Simulation summary

Q: What does r2SCAN give for monoclinic B5P2AsBi2 (space group C2) (at 20 GPa)?
A: The wavenumber of the lowest-lying optical phonon at the Brillouin zone centre (negative if imaginary) is 130.0 cm⁻¹, the mean clamped-ion dielectric constant is 11.38 and the long-wavelength refractive index n∞ averaged over polarisation directions is 3.374.

Q: What does vdW-DF3-opt2 give for orthorhombic SrAs (strontium arsenide) (space group Immm)?
A: The wavenumber of the lowest-lying optical phonon at the Brillouin zone centre (negative if imaginary) is 81.30 cm⁻¹.